DFT results

Si(001) with an overlayer of SiO2 (model 4), O atom (bonded to 2 Si at 1.63 to 1.66 Å with an angle of 133°; 1.2 Å into the Si from the interface) in a stack / PBEsol ΔSCF on HSE06 geometries (remark: atoms' shifts narrowly missed their lab check; one small model of the interface; includes this model's interface dipole) / ΔBE(O 1s) vs. the amorphous SiO2 interior mean: -1.30 eV / O 1s XPS shift (initial-state part, referenced to the average peak position inside the amorphous SiO2 film): 0.14 eV / final-state term of ΔEB(O 1s) relative to the mean line inside the a-SiO2: -1.44 eV
amorphous Al2O3 sandwiched between two Mo(110) electrodes, O atom (bonded to 3 Al at 1.83 to 1.91 Å and 1 Mo at 2.23 Å; 2.2 Å into the amorphous Al2O3 from the electrode's outer plane) in a stack / LAK ΔSCF on r2SCAN geometries (remark: atoms' shifts narrowly missed their lab check; one small model of the interface; the stack has a lower, rebuilt form; the shift's zero is unsure by a few tenths of an eV) / oxygen 1s binding energy minus its average over the amorphous Al2O3 region 3 to 5.5 Å away from the metal: -0.20 eV
(-111)-oriented monoclinic ZrO2 after surface hydroxylation (4.5 × 10¹⁴ OH/cm² in bridging sites), O atom (in C6H17N2OZr; bonded to H and Zr, and to Zr of the surface) of the adsorbed product of the step O-Zr(NEtMe)3* + H2O → O-Zr(NEtMe)2(OH)* + HNEtMe (earlier: Zr(NEtMe)4 binds at O-H and loses NEtMe as HNEtMe), coverage 0.75 per nm² / HSE06 ΔSCF on r2SCAN+rVV10 geometries (remark: not checked against measurements; the product may have lower forms) / O 1s chemical shift referenced to the oxygen atom bonded to 2 H in the free H2O molecule: -3.36 eV
bare Ru(0001), O atom (bonded to Ru, and to 2 Ru of the surface; one of 2 alike) of intact adsorbed RuO4, coverage 0.99 per nm² / RPBE ΔSCF on r2SCAN+rVV10 geometries (remark: not checked against measurements; partly dissociated, with a bond stretched by over 18%; at best metastable, as a reacted form is lower) / O 1s BE shift (after adding the work function of the surface without adsorbates, reference: O attached to Ru in RuO4 vapor): -4.55 eV
amorphous indium gallium zinc oxide with an atomic ratio of In:Ga:Zn = 1:2:1, O atom (of a hydroxyl; neighbours Ga at 1.81 Å (which has 4 O), In at 2.09 Å (5 O); H at 1.025 Å; 1.02 Å from the defect) at an O vacancy holding two H (charge +2; as one H on metal and a hydroxyl; the missing O was bonded to 1 Ga and 3 Zn; nearest metals Zn at 1.8 Å, Zn at 1.9 Å, Zn at 2.1 Å, Ga at 2.4 Å and In at 3.4 Å) / r2SCAN ΔSCF (remark: a learned potential made the glass; without the cell's charged background, about 0.2 eV higher per unit of positive charge) / ΔBE(O 1s) relative to the O mean in the defect-free film: 1.21 eV
amorphous InGaZnO4 with 6.9 OH per nm², O atom (in C5HF6O2; bonded to C, and to Ga of the surface; one of 2 alike) of reacted hexafluoroacetylacetone (enol) (split into C5HF6O2 (on Ga) and H (on O)), coverage 0.86 per nm² / r2SCAN ΔSCF on r2SCAN+rVV10 geometries (remark: not checked against measurements; one small patch, and a learned potential made the glass; the surface is metastable, as it has a lower form; other products may be lower) / core-level O 1s binding-energy shift (relative to O bonded to C in gaseous Hhfac): -1.70 eV / initial-state part of the O 1s shift (relative to O bonded to C in gaseous Hhfac): -0.38 eV / final-state (screening) part of the O 1s shift (relative to O bonded to C in gaseous Hhfac): -1.32 eV
amorphous indium gallium zinc oxide with an atomic ratio of In:Ga:Zn = 1:3:2, O atom (neighbours Ga at 1.86 Å (which has 4 O), Ga at 1.91 Å (4 O), Zn at 1.98 Å (4 O), Ga at 2.29 Å (6 O); 3.93 Å from the defect) at interstitial H (charge -1; as H on metal; nearest metals In at 1.7 Å, Zn at 1.9 Å, Ga at 2.3 Å, Ga at 2.9 Å and In at 3.3 Å) / LAK ΔSCF on r2SCAN geometries (remark: not checked against measurements; a learned potential made the glass; usually not the lowest form at this charge; without the cell's charged background, about 0.2 eV higher per unit of positive charge) / ΔBE(O 1s) relative to the O mean in the defect-free film: 0.05 eV
non-crystalline SiO2 on the (-201) plane of beta-phase Ga2O3, O atom (bonded to 2 Si at 1.60 to 1.61 Å with an angle of 139°; 5.6 Å into the amorphous SiO2 from the interface) in a stack / PBEsol ΔSCF on HSE06 geometries (remark: atoms' shifts narrowly missed their lab check; one small model of the interface; includes this model's interface dipole) / O 1s CLS vs. the average BE in the β-Ga2O3 interior: 1.39 eV / initial-state part of the O 1s shift (relative to the mean line inside the β-Ga2O3): -0.19 eV / final-state (screening) part of the O 1s shift (relative to the mean line inside the β-Ga2O3): 1.58 eV
amorphous InZnO_x (In/Zn = 1/3), O atom (of a hydroxyl; neighbours Zn at 1.97 Å (which has 5 O), In at 2.10 Å (6 O); H at 1.011 Å; 1.01 Å from the defect) at interstitial H (charge +1; as a hydroxyl; nearest metals Zn at 2.3 Å, In at 2.5 Å, Zn at 2.7 Å, Zn at 2.7 Å and Zn at 2.8 Å) / LAK ΔSCF on r2SCAN geometries (remark: a learned potential made the glass; includes a lasting rearrangement of the glass; without the cell's charged background, about 0.2 eV higher per unit of positive charge) / ΔBE(O 1s) relative to the O mean in the defect-free film: 0.91 eV
amorphous HfO2 on monolayer MoS2, O atom (bonded to 3 Hf at 1.96 to 2.19 Å; 2.3 Å from the defect's centre; 1.7 Å into the amorphous HfO2 from the interface) at an O vacancy (charge +2; 2.1 Å into the amorphous HfO2 from the interface) in a stack / HSE06 ΔSCF on HSE06+D3(BJ) geometries (remark: atoms' shifts narrowly missed their lab check; one small model of the interface) / change in the same atom's O 1s binding energy on introducing the defect: 1.10 eV
amorphous GaZnO_x (Ga/Zn = 1/5), O atom (of a hydroxyl; neighbours Zn at 2.01 Å (which has 4 O), Zn at 2.09 Å (4 O), Zn at 2.18 Å (4 O); H at 0.969 Å; 0.97 Å from the defect) at interstitial H (charge +1; as a hydroxyl; nearest metals Zn at 2.6 Å, Zn at 2.7 Å, Zn at 2.8 Å, Zn at 3.0 Å and Zn at 3.0 Å) / r2SCAN ΔSCF (remark: a learned potential made the glass; includes a lasting rearrangement of the glass; without the cell's charged background, about 0.2 eV higher per unit of positive charge) / ΔBE(O 1s) relative to the O mean in the defect-free film: 1.60 eV
Si2N2O/Si(001) interface, added O atom (bonded to 1 H at 0.97 Å and 1 Si at 1.59 Å with an angle of 122°; 3.9 Å into the amorphous Si2N2O from the interface) at a Si dangling bond (backed by two N and one O) with added OH (charge 0; 3.9 Å into the amorphous Si2N2O from the interface) in a stack / HSE06 ΔSCF (remark: atoms' shifts narrowly missed their lab check; one small model of the interface) / O 1s XPS peak shift toward higher binding energy from the average position inside the amorphous Si2N2O before the defect is introduced: 0.22 eV
am-SiO2 with a surface concentration of 4.1 Si-CH3 moieties per nm², O atom (in C5H10O2; bonded to H and C) of reacted tBuCOOH (turned into C6H13O2 (with CH3 from the slab, on Si)), coverage 0.69 per nm² / HSE06 ΔSCF on r2SCAN+rVV10 geometries (remark: not checked against measurements; one small patch, and a learned potential made the glass; other products may be lower) / core-level O 1s binding-energy shift (relative to O bonded to H and C in gaseous tBuCOOH): -2.02 eV
amorphous In2O3, O atom (of a hydroxyl; neighbours In at 2.17 Å (which has 5 O), In at 2.19 Å (5 O), In at 2.61 Å (6 O); H at 0.971 Å; 0.97 Å from the defect) at an O vacancy holding two H (charge +2; as one H on metal and a hydroxyl; the missing O was bonded to 4 In; nearest metals In at 1.9 Å, In at 2.2 Å, In at 2.3 Å, In at 2.5 Å and In at 3.7 Å) / r2SCAN ΔSCF (remark: a learned potential made the glass; without the cell's charged background, about 0.2 eV higher per unit of positive charge) / ΔBE(O 1s) relative to the O mean in the defect-free film: 2.33 eV
orthorhombic Hf0.5Zr0.5O2 between W(001) electrodes with 6.0 more O per nm², O atom (bonded to 1 W at 1.85 Å and 1 Hf at 1.95 Å with an angle of 127°; 2.7 Å from the defect's centre; 1.5 Å into the orthorhombic Hf0.5Zr0.5O2 from the electrode's outer plane that the polarization points away from) at F on O's site (1.9 Å into the orthorhombic Hf0.5Zr0.5O2 from the electrode's outer plane that the polarization points away from) in a stack / LAK ΔSCF on r2SCAN geometries (remark: atoms' shifts narrowly missed their lab check; one small model of the interface; the stack has a lower, rebuilt form) / change in the same atom's O 1s binding energy on introducing the defect: 0.37 eV
amorphous indium gallium zinc oxide with an atomic ratio of In:Ga:Zn = 10:1:1, O atom (neighbours Ga at 1.88 Å (which has 4 O), In at 2.14 Å (5 O), In at 2.40 Å (6 O)), defect-free, quenched sample 4 / HSE06 ΔSCF on r2SCAN geometries (remark: not checked against measurements; a learned potential made the glass) / ΔBE(O 1s) relative to the O mean in the defect-free film: 0.14 eV
amorphous InGaO_x (In/Ga = 3/1), O atom (neighbours Ga at 1.86 Å (which has 4 O), In at 2.16 Å (5 O), In at 2.26 Å (6 O); 2.71 Å from the defect) at an O vacancy holding one H (charge -1; as H on metal; the missing O was bonded to 2 In and 2 Ga; nearest metals Ga at 2.0 Å, In at 2.2 Å, In at 2.4 Å, Ga at 2.5 Å and Ga at 3.3 Å) / HSE06 ΔSCF on r2SCAN geometries (remark: not checked against measurements; a learned potential made the glass; it may ionize in a larger cell; metals trap two of the electrons, and in HSE06 such forms are almost never as stable as charge +1; includes a lasting rearrangement of the glass; without the cell's charged background, about 0.2 eV higher per unit of positive charge) / ΔBE(O 1s) relative to the O mean in the defect-free film: 0.47 eV
amorphous indium gallium zinc oxide with an atomic ratio of In:Ga:Zn = 1:1:4, O atom (neighbours Zn at 1.95 Å (which has 4 O), Zn at 1.96 Å (5 O), In at 2.13 Å (5 O); 2.34 Å from the defect) at interstitial H (charge -1; as H on metal; nearest metals Zn at 1.7 Å, Zn at 1.8 Å, Zn at 2.2 Å, Zn at 2.7 Å and Zn at 2.9 Å) / LAK ΔSCF on r2SCAN geometries (remark: not checked against measurements; a learned potential made the glass; usually not the lowest form at this charge; without the cell's charged background, about 0.2 eV higher per unit of positive charge) / ΔBE(O 1s) relative to the O mean in the defect-free film: -0.97 eV
layer of (100)-oriented o-Hf0.5Zr0.5O2 with an amorphous Al2O3 underlayer, O atom (bonded to 2 Hf at 2.07 to 2.15 Å and 1 Zr at 2.10 Å; 2.1 Å into the orthorhombic Hf0.5Zr0.5O2 from the interface) in a stack / HSE06 ΔSCF (remark: atoms' shifts narrowly missed their lab check; one small model of the interface; the alloy is an ordered stand-in) / O 1s core-electron binding-energy shift ΔEb against the site-averaged value inside orthorhombic Hf0.5Zr0.5O2: -0.29 eV
Al2O3 on (0001)-oriented Al0.25Ga0.75N, O atom (bonded to 4 Al at 1.78 to 2.15 Å; 2.4 Å from the defect's centre; 4.9 Å into the amorphous Al2O3 from the interface at the Ga face (0001) of Al0.25Ga0.75N) at an O vacancy (charge 0; 3.9 Å into the amorphous Al2O3 from the interface at the N face (000-1) of Al0.25Ga0.75N) in a stack / r2SCAN ΔSCF on HSE06 geometries (remark: atoms' shifts narrowly missed their lab check; one small model of the interface; the glass has partly ordered) / change in the same atom's O 1s binding energy on introducing the defect: -0.21 eV
amorphous Al2O3 on amorphous InGaZn4O7, O atom (bonded to 2 Al at 1.81 to 1.92 Å and 2 Zn at 1.99 to 2.08 Å; 3.0 Å from the defect's centre; 0.2 Å into the amorphous Al2O3 from the interface) at C on O's site with added H (charge -1; 1.6 Å into the amorphous InGaZn4O7 from the interface) in a stack / r2SCAN ΔSCF on HSE06 geometries (remark: atoms' shifts narrowly missed their lab check; one small model of the interface; a lower structure may be missing; includes this model's interface dipole) / O 1s XPS peak shift toward higher binding energy from the average position inside the amorphous InGaZn4O7 before the defect is introduced: -0.01 eV
amorphous In-Ga-Zn oxide (In:Ga:Zn = 3:2:1), O atom (neighbours Ga at 1.83 Å (which has 4 O), Zn at 1.86 Å (4 O), In at 2.17 Å (6 O); 2.95 Å from the defect) at an O vacancy (charge 0; the missing O was bonded to 2 In and 1 Zn; nearest metals In at 1.6 Å, In at 2.3 Å, Ga at 2.8 Å, Zn at 2.9 Å and Ga at 3.4 Å) / LAK ΔSCF on r2SCAN geometries (remark: not checked against measurements; a learned potential made the glass) / ΔBE(O 1s) relative to the O mean in the defect-free film: 0.00 eV
amorphous Al2O3 on an amorphous InGa3Zn2O8 substrate, O atom (bonded to 1 H at 0.99 Å, 1 Ga at 1.96 Å, 1 Zn at 2.24 Å and 1 In at 2.47 Å; bonded to the added H; 4.0 Å into the amorphous InGa3Zn2O8 from the interface) at W on Ga's site with added H (charge +4; 2.8 Å into the amorphous InGa3Zn2O8 from the interface) in a stack / PBEsol ΔSCF on HSE06 geometries (remark: atoms' shifts narrowly missed their lab check; one small model of the interface; includes a wider rearrangement of the stack; a lower structure may be missing) / O 1s XPS peak shift toward higher binding energy from the average position inside the amorphous InGa3Zn2O8 before the defect is introduced: 1.58 eV / ΔE_init(O 1s) relative to the mean binding energy inside defect-free a-InGa3Zn2O8: 1.19 eV / final-state relaxation component of the oxygen 1s photoemission shift from the average line inside the amorphous InGa3Zn2O8 before the defect is introduced: 0.39 eV
1L WSe2 covered by amorphous HfO2, O atom (bonded to 2 Hf at 1.94 to 1.98 Å with an angle of 109°; 3.0 Å from the defect's centre; 1.2 Å into the amorphous HfO2 from the interface) at an O dangling bond (backed by one Hf) with F in place of the O (charge 0; 1.3 Å into the amorphous HfO2 from the interface) in a stack / PBEsol ΔSCF on HSE06+D3(BJ) geometries (remark: atoms' shifts narrowly missed their lab check; one small model of the interface) / O 1s XPS peak shift toward higher binding energy from the average position inside the amorphous HfO2 before the defect is introduced: -0.81 eV / ΔE_init(O 1s) relative to the mean binding energy inside defect-free a-HfO2: -0.73 eV / final-state relaxation component of the oxygen 1s photoemission shift from the average line inside the amorphous HfO2 before the defect is introduced: -0.08 eV